First-principles data

[r2SCAN] tetragonal Hf2Ge (I4/mcm, no. 140): density of states within about 0.2 eV of the Fermi energy = 0.354 states/eV per atom